Calculated properties

h-BN-like AlN with 25% Cr substitution on the cation sublattice, layers constrained to be planar, fully relaxed, single Al36Cr12N48 SQS by r2SCAN+rVV10 (remark: an electronic state is unsure) -> ECN(Al) 4.8, average bond length l_av of Al 1.952 Å, ECN(Cr) 4.9, average bond length l_av of Cr 2.012 Å, ECN(N) 4.8, average bond length l_av of N 1.966 Å
ZB AlN containing 16.7% neodymium (cation basis), fully relaxed, single Al40Nd8N48 SQS by r2SCAN+rVV10 -> ECN(Al) 4.0, average bond length l_av of Al 1.912 Å, ECN(Nd) 4.0, average bond length l_av of Nd 2.289 Å, ECN(N) 3.5, average bond length l_av of N 1.924 Å
wurtzite-structure AlN with 16.7% of its cation sites occupied by Sc, (0001) film, +1% biaxial strain, one Al40Sc8N48 SQS by r2SCAN+rVV10 -> ECN(Al) 4.0, average bond length l_av of Al 1.906 Å, ECN(Sc) 4.0, average bond length l_av of Sc 2.074 Å, ECN(N) 3.9, average bond length l_av of N 1.923 Å
ZB Al0.75Sc0.25N containing 4.17% lutetium (cation basis), fully relaxed, single Al34Sc12Lu2N48 SQS by r2SCAN+rVV10 -> ECN(Al) 4.0, average bond length l_av of Al 1.911 Å, ECN(Sc) 4.0, average bond length l_av of Sc 2.069 Å, ECN(Lu) 4.0, average bond length l_av of Lu 2.140 Å
Hf0.5Zr0.5O2 in the monoclinic P21/c phase with cation-site fractions of 6.25% Al and 3.12% Si and a compensating O-site vacancy fraction of 1.56%, fully relaxed, single Zr15Hf14Al2SiO63 SQS by r2SCAN+rVV10 -> ECN(Al) 5.3, average bond length l_av of Al 1.930 Å, ECN(Hf) 6.4, average bond length l_av of Hf 2.115 Å, ECN(Zr) 6.3, average bond length l_av of Zr 2.121 Å
ZrO2 with the monoclinic P21/c structure and dual cation substitution by Al (12.5%) and Nb (12.5%), fully relaxed, single Zr24Al4Nb4O64 SQS by r2SCAN+rVV10 -> ECN(Al) 5.2, average bond length l_av of Al 1.921 Å, ECN(Zr) 6.5, average bond length l_av of Zr 2.127 Å, ECN(Nb) 6.1, average bond length l_av of Nb 2.021 Å
polar orthorhombic (Pca21) ZrO2 with Al on 12.5% of the cation sites and F on 6.25% of the anion sites, stress-free, one quasi-random Zr28Al4O60F4 cell by r2SCAN+rVV10 (remark: the polar phase is strongly distorted; a more distorted form of the stress-free polar phase is lower) -> ECN(Al) 5.6, average bond length l_av of Al 1.909 Å, ECN(Zr) 6.1, average bond length l_av of Zr 2.120 Å, ECN(O) 3.1, average bond length l_av of O 2.087 Å
monoclinic (P21/c) HfO2 with Al on 6.25% of the cation sites and Ta on 6.25% of the cation sites, clamped to the polar phase's (001) plane at 0% biaxial strain, in its own lowest orientation, one quasi-random Hf28Al2Ta2O64 cell by r2SCAN+rVV10 -> ECN(Al) 5.3, average bond length l_av of Al 1.948 Å, ECN(Hf) 6.7, average bond length l_av of Hf 2.123 Å, ECN(Ta) 6.6, average bond length l_av of Ta 2.040 Å
monoclinic (P21/c) ZrO2 with Al on 6.25% of the cation sites and compensating vacancies on 1.56% of the O sites, stress-free, one quasi-random Zr30Al2O63 cell by r2SCAN+rVV10 -> ECN(Al) 5.2, average bond length l_av of Al 1.921 Å, ECN(Zr) 6.5, average bond length l_av of Zr 2.132 Å, ECN(O) 3.3, average bond length l_av of O 2.119 Å
layered hexagonal (held flat) AlN with La on 8.33% of the cation sites, with the dopants filling whole columns along c, stress-free, Al44La4N48 cell by r2SCAN+rVV10 -> ECN(Al) 4.7, average bond length l_av of Al 1.962 Å, ECN(La) 4.5, average bond length l_av of La 2.342 Å, ECN(N) 4.5, average bond length l_av of N 1.966 Å
rock salt AlN with Ca on 18.8% of the cation sites and compensating vacancies on 6.25% of the N sites, stress-free, one quasi-random Al39Ca9N45 cell by r2SCAN+rVV10 -> ECN(Al) 4.7, average bond length l_av of Al 1.981 Å, ECN(Ca) 5.9, average bond length l_av of Ca 2.390 Å, ECN(N) 4.4, average bond length l_av of N 1.993 Å
Al-doped rocksalt Ga0.75Sc0.25N with 33.3% of the cation sites substituted, fully relaxed, single Ga20Al16Sc12N48 SQS by r2SCAN+rVV10 -> ECN(Al) 5.9, average bond length l_av of Al 2.071 Å, ECN(Sc) 5.9, average bond length l_av of Sc 2.174 Å, ECN(Ga) 5.9, average bond length l_av of Ga 2.111 Å